clean Ru(0001) surface, reaction PhSH → SPh* + H* (by S-H scission; PhSH = benzenethiol), lateral cell area: 1.01 nm² by optB88-vdW//r2SCAN+rVV10 (remark: not checked against measurements) -> reaction energy from the separated reactants to the adsorbed products, with the surface annealed -4.16 eV
ZrO2:Fe (Pca2₁, 6.25% cation-site substitution, 1.56% of O sites vacant for charge balance), 0 GPa, Zr30Fe2O63 quasirandom supercell, single configuration by HSE06 (remark: not checked against measurements) -> isotropic aggregate bulk modulus, (KV + KR)/2 198 GPa, GH 95 GPa